Simulation summary

At the LAK level, TaVSe5 (I4mm, tetragonal) (P = 4 GPa) shows a density of electronic states g(E) within roughly 0.2 eV on either side of the Fermi level of 0.578 states/eV per atom.
At the SCAN level, ZnTaO3 (Pm-3m, cubic) shows a density of electronic states g(E) within roughly 0.2 eV on either side of the Fermi level of 0.348 states/eV per atom.